1. SnGe2SiSe8 (P-4, #81), -0.5% isotropic strain within the (100) plane: DFT-HSE06 calculated Eg^dir 2.719 eV, strain energy Es 0.267 meV atom⁻¹, direction-averaged in-plane stress σip (positive for tension) -0.238 GPa
2. KAgF2 (Pmma): DFT (LDA) calculated Eg^dir 0.955 eV
3. C24H28N2O4 (C2/c, #15), under 1 GPa: r²SCAN+D3(BJ) calculated Eg^dir 1.731 eV
4. C14H10N2 (P2_1/c, #14): SCAN+rVV10 calculated Eg^dir 2.753 eV
5. LaFCl2 (R3m), +1% uniaxial strain along [1-100]: B3LYP calculated Eg^dir 6.559 eV
6. Ca2Ni2O5 (P4/mmm), +3.6% biaxial strain in the (110) plane: HSEsol (remark: doubtful) calculated Eg^dir 0.709 eV
7. LiC2O2 (C2/m, #12): evGW0@r²SCAN calculated Eg^dir 5.987 eV
8. NaAgBaFeV2O8 (P3m1, #156), +2% (0001) biaxial strain, out-of-plane dimension fixed: DFT-HSE06 (remark: doubtful: a missing or small moment may come from starting with too little spin, or none) calculated Eg^dir 3.300 eV
9. hexagonal zinc selenide, uniaxial strain ∥ [11-20]: +3%: r²SCANh calculated Eg^dir 2.336 eV [experimental value: unstrained ZnSe (wurtzite, P63mc): band gap 2.83 eV (300 K, direct)]
10. Sr4MgZnSb4 (Cm, #8), -1.5% isotropic strain within the (001) plane: GW (G0W0 from PBEsol) calculated Eg^dir 1.307 eV
11. C2H7NS (Cc, #9): B1WC calculated Eg^dir 4.954 eV
12. hexagonal strontium nickelate: r²SCAN+rVV10 calculated Eg^dir 1.832 eV
13. MgAg2SiSe4 (I-42m): DFT-HSE06 calculated Eg^dir 1.864 eV, mh* (harmonic average over directions) 0.818 m_0
14. ordered In0.25Ga0.75P (P3m1, #156): HSEsol calculated Eg^dir 1.657 eV
15. CsKLaBiS4 (P2/m), on the lattice of CsKLaBiSe4: sX-LDA calculated Eg^dir 2.257 eV
16. AuCoO2 (P6_3/mmc, #194), uniaxial strain ∥ [0001]: -1.5%: DFT-HSE06 calculated Eg^dir 2.333 eV, strain energy Es 3.364 meV atom⁻¹, stress along the uniaxial loading direction (positive for tension) -6.625 GPa
17. LaMgGeI (R-3m): rev-vdW-DF2 calculated Eg^dir 1.034 eV
18. Ga2AlPAs2 (Imm2, #44): GW (G0W0 from PBEsol) calculated Eg^dir 1.968 eV
19. SiHI3 (P6_3, #173), under 2 GPa: HSE06+D3 calculated Eg^dir 4.273 eV
20. MgHg2STe2 (Cm, #8), under 2 GPa: RS-DDH calculated Eg^dir 0.876 eV
21. Zn2Hg2SSe3 (P3m1, #156), +0.8% isotropic strain within the (0001) plane: B3PW91 calculated Eg^dir 1.112 eV
22. CdSn5O6, nanosheet: vdW-DF-cx calculated Eg^dir 1.526 eV
23. C11H13ClN2O (P-1), +1.5% uniaxial strain along [100], other dimensions held: B3PW91 calculated Eg^dir 4.591 eV
24. silicon diselenide (Ibam, #72), uniaxial strain ∥ [100]: +1.5%: HSE06+D3 calculated Eg^dir 3.214 eV, mh* (harmonic average over directions) 1.447 m_0
25. karrooite (MgTi2O5) (Cmcm): TASK calculated Eg^dir 3.727 eV [experimental value: band gap 3.4 eV (pseudobrookite)]
26. YSeO3F (P-1, #2): DFT-HSE06 calculated Eg^dir 5.627 eV, median optical transition energy E_med 10.97 eV
27. Ag2POF5 (Imm2, #44): DD-PBE0 calculated Eg^dir 6.404 eV
28. ordered Ge0.75Si0.25C (P-6m2, #187): DFT (LDA) calculated Eg^dir 1.294 eV
29. B8P6SbAs (Amm2, #38), uniaxial strain ∥ [001]: -1.2%: evGW0@PBEsol calculated Eg^dir 1.608 eV
30. Ga4GeO4 (Cmc2_1, #36), at the lattice parameters of Al4GeO4: r²SCAN0 calculated Eg^dir 4.348 eV
31. lithium metaarsenite (P4/nmm, #129): r²SCAN+D3(BJ) calculated Eg^dir 1.317 eV
32. ZnBiAlSeTe3 (P1): AK13 calculated Eg^dir 1.542 eV